Simulation summary

With r²SCAN, we obtain for Hg₂ZnS₃ (space group Cc) an electron effective mass of 0.07 m0.